DFT results

Compound & System & Theory & Remark & Result \\
\hline
loss of H⁺ and H$_{2}$O from the neutral complex [MoO$_{2}$(C$_{2}$HO$_{4}$)$_{2}$(H$_{2}$O)$_{2}$] to form [MoO$_{2}$(C$_{2}$H$_{2}$O$_{4}$)(C$_{2}$O$_{4}$)(OH)]⁻ in water & ligand, in any protonation state: oxalate & r2SCAN-D4/SMD//B3LYP-D4 with no outer waters and a literature proton hydration energy & the same calculation in ωB97M-V/SMD missed its lab check; the method's mean absolute error on like measurements is 4.0 log units & pK_a at 25 °C -10.2 \\
solution-phase equilibrium [Hg(H$_{2}$O)$_{6}$]²⁺ ⇌ [Hg(OH)(H$_{2}$O)$_{2}$]⁺ + H⁺ + 3 H$_{2}$O (solvent: water) & - & PBE0-D3(BJ)/SMD//B3LYP-D4 with no outer waters and a literature proton hydration energy & the same calculation in ωB97M-V/SMD missed its lab check; the method's mean absolute error on like measurements is 4.1 log units & pK_a at 25 °C -1.2 \\
the aqueous equilibrium [BiF(H2O)7]²⁺ ⇌ [BiF(OH)(H2O)3]⁺ + 3 H2O + H⁺ & - & ωB97M-V/SMD//B3LYP-D4 with 12 explicit outer waters & this method missed its lab check; the method's mean absolute error on like measurements is 1.6 log units & pK_a at 25 °C 3.6; standard Gibbs free energy change for the reaction at 25 °C 20.4 kJ mol⁻¹ \\
aqueous reaction of [SiF$_{4}$(OH)]⁻ with H$_{2}$O to give [SiF$_{4}$(OH)$_{2}$]²⁻ and H⁺ & - & PBE0-D3(BJ)/SMD//B3LYP-D4 with no outer waters and a literature proton hydration energy & the same calculation in ωB97M-V/SMD missed its lab check; the method's mean absolute error on like measurements is 4.1 log units & pK_a at 25 °C 18.3 \\
ionization equilibrium C$_{6}$H$_{6}$O$_{2}$ ⇌ H⁺ + C$_{6}$H$_{5}$O$_{2}$⁻ (aqueous) & ligand, in any protonation state: catecholate & r2SCAN-D4/SMD//B3LYP-D4 with 12 explicit outer waters & the method's mean absolute error on like measurements is 2.0 log units & pK_a at 25 °C 6.9 \\
the aqueous equilibrium [Fe(C2H6O7P2)(OH)(H2O)3] ⇌ [Fe(C2H5O7P2)(OH)(H2O)3]⁻ + H⁺ & ligand, in any protonation state: 1-hydroxyethane-1,1-diphosphonate & ωB97M-V/SMD//B3LYP-D4 with no outer waters and a literature proton hydration energy & this method missed its lab check; the method's mean absolute error on like measurements is 4.1 log units & pK_a at 25 °C 0.9; standard Gibbs free energy change for the reaction at 25 °C 5.1 kJ mol⁻¹ \\
aqueous equilibrium C2H10N2²⁺ ⇌ C2H9N2⁺ + H⁺ & ligand, in any protonation state: ethylenediamine & r2SCAN-D4/SMD//B3LYP-D4 with no outer waters and a literature proton hydration energy & the same calculation in ωB97M-V/SMD missed its lab check; the method's mean absolute error on like measurements is 3.4 log units & pK_a at 25 °C 4.7 \\
acid dissociation [TiO(C$_{2}$H$_{5}$NO$_{2}$)(H$_{2}$O)$_{4}$]²⁺ ⇌ [Ti(C$_{2}$H$_{5}$NO$_{2}$)(OH)$_{3}$(H$_{2}$O)$_{2}$]⁺ + H⁺ in water & ligand, in any protonation state: glycinate & LC-ωPBE-D3(BJ)/SMD//B3LYP-D4 with no outer waters and a literature proton hydration energy & the same calculation in ωB97M-V/SMD missed its lab check; the method's mean absolute error on like measurements is 4.1 log units & pK_a at 25 °C -0.7 \\
aqueous deprotonation step [ZnCl$_{3}$(H$_{2}$O)]⁻ → [ZnCl$_{3}$(OH)]²⁻ + H⁺ & - & ωB97M-V/SMD//B3LYP-D4 with 12 explicit outer waters plus a DLPNO-CCSD(T) correction found without them & the same calculation in ωB97M-V/SMD missed its lab check; the method's mean absolute error on like measurements is 1.9 log units & pK_a at 25 °C 9.6 \\
aqueous deprotonation step [Co(C$_{6}$H$_{5}$O$_{7}$)(H$_{2}$O)$_{3}$]⁻ → [Co(C$_{6}$H$_{5}$O$_{7}$)(OH)(H$_{2}$O)$_{2}$]²⁻ + H⁺ & ligand, in any protonation state: citrate & PBE0-D3(BJ)/SMD//B3LYP-D4 with 12 explicit outer waters & the same calculation in ωB97M-V/SMD missed its lab check; the method's mean absolute error on like measurements is 2.2 log units & pK_a at 25 °C 11.1 \\
the aqueous equilibrium [TiCl(OH)(H2O)4]²⁺ ⇌ [TiOCl(H2O)4]⁺ + H⁺ & - & DLPNO-CCSD(T)/CBS//B3LYP-D4 plus ωB97M-V/SMD solvation with no outer waters and a literature proton hydration energy & the same calculation in ωB97M-V/SMD missed its lab check; the method's mean absolute error on like measurements is 4.4 log units & pK_a at 25 °C -16.3 \\
loss of H⁺ and H$_{2}$O from the neutral complex [Co(OH)$_{2}$(H$_{2}$O)$_{4}$] to form [Co(OH)$_{3}$(H$_{2}$O)$_{2}$]⁻ in water & - & r2SCAN-D4/SMD//B3LYP-D4 with 12 explicit outer waters & the same calculation in ωB97M-V/SMD missed its lab check; the method's mean absolute error on like measurements is 2.6 log units & pK_a at 25 °C 8.3 \\